Simulation summary

| Compound | System | Theory | Remark | Result |
|---|---|---|---|---|
| Al/Co-terminated CoAl(110) with adsorbed Co(CO)2 | - | rev-vdW-DF2 | this method missed its lab check | formation energy referenced to solid Co and gas-phase CH4, H2O and H2 2.25 eV |
| the reaction Rh(acac)(cod)* + O* → Rh(cyclo[CH2CH2CHCHCH2CHCHCH])(acac)* + OH* on Rh(111) | acac: acetylacetonate, cod: 1,5-cyclooctadiene | optB88-vdW//rev-vdW-DF2 | the same calculation in rev-vdW-DF2 missed its lab check | activation barrier from reactants adsorbed at infinite separation 1.83 eV |